single Mg dopant replacing a host atom 1.8 Å under the Cu(100) surface by rev-vdW-DF2 => h_Mg above the clean-surface top atomic plane -1.69 Å, off-center displacement of Mg 0.06 Å, nearest-neighbor Mg–Cu distance 2.58 Å, Bader charge on Mg 1.50 e, maximum atomic displacement d_max in the host 0.13 Å
Mg in place of one Ir atom 4.4 Å below the Ir(111) surface by rev-vdW-DF2 => h_Mg above the clean-surface top atomic plane -4.40 Å, off-center displacement of Mg 0.00 Å, nearest-neighbor Mg–Ir distance 2.73 Å, Bader charge on Mg 1.55 e, maximum atomic displacement d_max in the host 0.04 Å
single Mg-for-Ir substitution 4.4 Å under the mixed Al–Ir termination of IrAl(110) by rev-vdW-DF2 => h_Mg above the clean-surface top atomic plane -4.34 Å, off-center displacement of Mg 0.09 Å, nearest-neighbor Mg–Al distance 2.68 Å, nearest-neighbor Mg–Ir distance 2.90 Å, Bader charge on Mg 1.51 e, maximum atomic displacement d_max in the host 0.13 Å
single Mg-for-Ti substitution 1.0 Å under the terminating Si plane of C54 TiSi2(111), axes a < b < c by rev-vdW-DF2 (remark: the clean surface is partly reconstructed) => h_Mg above the clean-surface top atomic plane -0.68 Å, off-center displacement of Mg 0.31 Å, nearest-neighbor Mg–Si distance 2.58 Å, Bader charge on Mg 1.49 e, maximum atomic displacement d_max in the host 0.39 Å